hexagonal La2O3 (P-3m1), Fe on La's site, net spin 7 μB at charge +2 and 6 μB at charge +1 / DD-r2SCAN (remark: one vibration describes it poorly; the host also self-traps holes; such barriers missed their lab check, and real ones can be far lower) / nonradiative hole capture barrier in the Marcus approximation, charge state +1 before capture 0.00 eV
cubic In2O3, complex of a vacant In site and a Ti substitutional on In, at In sites with 6 O neighbors (average 2.18 Å) and 6 O neighbors (average 2.19 Å), spin moment 1 μB in the -1 charge state and 0 μB in the -2 charge state, with the -1 charge state in a metastable structure / HSE06 hybrid DFT (remark: one charge is never the lowest (negative U); the carrier changes its orbital on the way; the host also self-traps holes; such barriers missed their lab check, and real ones can be far lower) / nonradiative hole capture barrier in the Marcus approximation, charge state -2 before capture 0.05 eV
monoclinic ZrO2 (P21/c), Fe on Zr's site, net spin 5 μB at charge -1 and 4 μB at charge -2 / HISS (remark: the carrier changes its orbital on the way; such barriers missed their lab check, and real ones can be far lower) / activation barrier for capture of an electron at charge -1, Marcus model 0.46 eV
wurtzite ZnO (#186), vanadium substitutional on Zn, total magnetic moment 0 μB for q = +3 and 1 μB for q = +2 / HISS (remark: such barriers missed their lab check, and real ones can be far lower) / activation barrier for capture of an electron at charge +3, Marcus model 0.43 eV / Eb,p (classical, CC diagram, q = +2 before capture) 0.06 eV / nonradiative hole capture barrier in the Marcus approximation, charge state +2 before capture 0.06 eV
diamond cubic Si (#227), complex of a Sn substitutional and an In substitutional, total magnetic moment 1 μB for q = 0 and 0 μB for q = -1 / HSE06 hybrid DFT (remark: the pair isn't bound at some charges; such barriers missed their lab check, and real ones can be far lower) / activation barrier for capture of an electron at charge 0, Marcus model 0.68 eV / nonradiative hole capture barrier in the Marcus approximation, charge state -1 before capture 0.09 eV
rutile TiO2 (P42/mnm), Re on Ti's site, net spin 1 μB at charge +2 and 2 μB at charge +1, in a metastable form at charge +1 / HISS (remark: depends on the cell's size; the host also self-traps holes; such barriers missed their lab check, and real ones can be far lower) / nonradiative hole capture barrier in the Marcus approximation, charge state +1 before capture 0.57 eV